Simulation summary

We ran HSE06 on titanium replacing beryllium (Ti_Be) in wurtzite BeO (remark: this method missed its lab check on levels) and found that its luminescence band width at 300 K for capture of a hole by the defect with charge 0 is 0.84 eV.
We ran r2SCAN on an In atom (bonded to 5 O; 2.45 Å from the defect) at an O vacancy holding one H (charge +1; as H on metal; the missing O was bonded to 3 In; nearest metals In at 2.0 Å, In at 2.1 Å, In at 2.5 Å, Ga at 3.2 Å and In at 3.5 Å) in In-Ga-O in the amorphous phase (In:Ga at. ratio 1:1) (remark: such values missed their lab check, which had only other elements; a learned potential made the glass) and found that its ¹¹⁵In nuclear quadrupole coupling constant (C_Q) is -303 MHz and its quadrupole asymmetry parameter η is 0.57.
When the Si(OSiH₃)₃-CH₃ + H₂SO₅ reaction in water (Si–C bond oxidation, low-k OSG cluster model) (3 further explicit waters, etchant at 1 mol/L, its parts already together, multistep oxidation) is calculated with PBE0-D3(BJ)/SMD//B3LYP-D4 (remark: this method missed its lab check; the change with temperature is unreliable), the common logarithm of the transition-state theory (TST) rate per bond per second with 1 molar pre-associated etchant at 80 °C is -11.8 and the common logarithm of the transition-state theory (TST) rate per bond per second with 1 molar pre-associated etchant at 130 °C is -10.1.
When gaseous GaOI (name: iodooxogallium) is calculated with B2GP-PLYP-D3(BJ)//ωB97X-D3(BJ) (remark: not checked against measurements; probably a little low, as the bonds to iodine come out too short), the electron affinity at the fixed neutral geometry is 0.81 eV and the vertical detachment energy of the anion is 2.68 eV.
When MnP-type IrSi (r2SCAN structure, axes b < a < c) is calculated with HSE06 + Boltzmann transport with a constant mean free path (remark: not checked against measurements; the lattice has imaginary phonons at 295 K in one or more functionals), the [ρ(B) − ρ(0)]/ρ(0) (orbital, B ⊥ J, mean of three axes, Bλ = 100 T nm) is 0.82 %, the [ρ(B) − ρ(0)]/ρ(0) (orbital, B ⊥ J, mean of three axes, Bλ = 1000 T nm) is 25 %, the longitudinal orbital magnetoresistance Δρ/ρ at Bℓ = 100 T nm, averaged over three axes is 0.30 % and the longitudinal orbital magnetoresistance Δρ/ρ at Bℓ = 1000 T nm, averaged over three axes is 9.5 %.
When interstitial platinum (Ptᵢ) in zinc blende InP (F4̄3m) is calculated with r2SCAN+rVV10, the QTAIM charge of the Pt atom with the defect in the +2 charge state is -0.45 e, the QTAIM charge of the Pt atom with the defect in the +1 charge state is -0.49 e and the QTAIM charge of the Pt atom with the defect in the 0 charge state is -0.56 e.
We ran r2SCAN + transition-state theory on a single H trapped at an O vacancy in amorphous In–Zn–O with an In:Zn cation ratio of 1:3 (mean over sites) (remark: a learned potential made the glass; not checked against measurements; only 10 of 21 sites gave a value; in r2SCAN it would probably ionise first at some sites) and found that its log10 of the hop rate (s⁻¹) for the lowest-barrier H jump between metal atoms, charge state +1, 100 °C is -3.8, its log10 of the hop rate (s⁻¹) for the lowest-barrier H jump between metal atoms, charge state +1, 250 °C is 1.2 and its log10 of the hop rate (s⁻¹) for the lowest-barrier H jump between metal atoms, charge state +1, 400 °C is 4.0.
When the reaction [C4H10O3P]H* + MoCl5 → [C4H10O3P]MoCl4* + HCl at a full inhibitor layer of butylphosphonic acid (bound by BuPO3H2 → PC4H10O3* + ½ H2; 5.7 per nm²) on Ru (0001), bare (1.57 nm² cell) is calculated with rev-vdW-DF2//r2SCAN+rVV10 (remark: not checked against measurements; from a constrained structure, not a true saddle; the adsorbed precursor is ionized, so this holds only at about one per cell; the reference layer relaxed to a lower form), the activation barrier relative to the adsorbed state is 4.30 eV.
We ran PBE0-D3(BJ)/SMD//B3LYP-D4 on the aqueous cleavage of the Si-O bond of Si(OH)F2-OH by H3PO4 (3 further explicit waters, etchant at 1 mol/L, associative path) (remark: this method missed its lab check) and found that its Gibbs free energy of the product complex relative to the separated reactants at 25 °C is 9.3 kJ/mol.
When S substituting for Sc at the Σ3 (112)[1-10] symmetric tilt grain boundary in L12 Al3Sc (0.61 solute atoms per nm²) is calculated with r2SCAN (remark: not checked against measurements), the E_seg at the most stable site vs. the same site type in bulk Al₃Sc (negative if bound) is -1.98 eV.
We ran r2SCAN on HSE06 geometries on the hydrogen-vacancy pair (Hᵢ–V_O) in ordered Hf₀.₅Zr₀.₅O₂ (Pc) (polar orthorhombic phase, Hf and Zr in alternate (001) planes, charge -2, spin 1/2, on the O site with 1 Hf and 2 Zr at a mean 2.11 Å, about C1 symmetry, nucleus: Zr with 1 H at 2.10 Å and 6 O at 2.10 to 2.75 Å, 3.17 Å from the atom with the most spin) (remark: hardly checked against measurements for such a metal; much of the isotropic part may be the PAW potential's error; the isotropic part is numerically unsure by about 3 MHz; the orbital term is left out, and may be large; the isotropic part lacks core polarization; in a test radical the isotropic part was over 25% off the all-electron value) and found that its ⁹¹Zr isotropic hyperfine coupling constant is -45.8 MHz.
We ran r2SCAN on an O atom (neighbours Ga at 1.88 Å (which has 4 O), Ga at 1.94 Å (4 O), In at 2.16 Å (5 O), Zn at 2.29 Å (4 O); 2.33 Å from the defect) at an O vacancy (charge +2; the missing O was bonded to 2 Ga and 1 Zn; nearest metals Zn at 2.2 Å, Ga at 2.3 Å, Ga at 2.3 Å, Ga at 3.0 Å and Ga at 3.2 Å) in amorphous phase of In-Ga-Zn-O with 1:2:1 cation stoichiometry (remark: such values missed their lab check; a learned potential made the glass) and found that its electric quadrupole coupling constant C_Q of the O-17 nucleus is -3.70 MHz and its quadrupole asymmetry parameter η is 0.54.